Computed values

* Zn4SeS3 (space group P-43m), N dopant on a Se site, ordered structure, atoms exchanged with the bulk elements: r2SCAN with HSE06 band edges (remark: not checked against measurements) midgap formation energy 2.24 eV, preferred defect charge q with the electron chemical potential at mid-gap -1 e
* Ga7AlAs8 (space group F-43m), F on As's site, an ordered alloy, on the 16e site with 1 Al + 3 Ga neighbours at a mean 2.45 Å, with the pure elements as reservoirs: HSE06 (remark: not checked against measurements) midgap formation energy -1.12 eV, preferred defect charge q with the electron chemical potential at mid-gap 0.00 e, defect formation energy ΔH_D,q (q = +2, E_F = E_V) -2.44 eV, defect formation energy ΔH_D,q (q = 0, E_F = E_V) -1.12 eV
* MgZn3Se4 (space group P-43m), Ni interstitial defect, ordered structure, atoms exchanged with the bulk elements: r2SCAN with HSE06 band edges (remark: a lower state may be missing; not checked against measurements) midgap formation energy 1.72 eV, preferred defect charge q with the electron chemical potential at mid-gap 1 e
* InAl3P4 (space group P-43m), Ga dopant on an Al site, ordered structure, atoms exchanged with the bulk elements: rev-vdW-DF2 with HSE06 band edges (remark: not checked against measurements) midgap formation energy 0.53 eV, preferred defect charge q with the electron chemical potential at mid-gap 0.00 e